Simulation summary

- Hf2ZrO6 (P2_1/c): r2SCAN, of the electrons alone, at long wavelengths Δn 0.087, refractive index 2.155
- orthorhombic perovskite neodymium indium oxide: r2SCAN, of the electrons alone, at long wavelengths Δn 0.051, refractive index 2.098
- double perovskite Ca2GaTaO6: HSE06, of the electrons alone, at long wavelengths Δn 0.013, refractive index 1.991
- Zr3GeO8 (I-42m): r2SCAN, of the electrons alone, at long wavelengths Δn 0.086, refractive index 2.189
- gadolinium orthotantalate (C2/c): HSE06, on the structure from r2SCAN, of the electrons alone, at long wavelengths Δn 0.101, refractive index 2.040
- palmierite-type Ba3Nb2O8 (R-3m): r2SCAN, of the electrons alone, at long wavelengths Δn 0.031, refractive index 1.887
- calcium magnesium tungstate (R3): HSE06, of the electrons alone, at long wavelengths Δn 0.016, refractive index 1.954
- STAS (Sr3Al3TaSi2O14): HSE06, of the electrons alone, at long wavelengths Δn 0.024, refractive index 1.716